Q: What does DFT-r2SCAN give for Li2AuBi (F-43m, cubic) (remark: metallic, and in good metals electrons carry most of the heat)?
A: The B/G is 3.75, the vl is 2.82 km s⁻¹, the transverse sound velocity is 1.25 km s⁻¹, the Debye sound velocity vD is 1.41 km s⁻¹, the Debye temperature is 157 K and the minimum lattice thermal conductivity κ_min is 0.41 W m-1 K-1.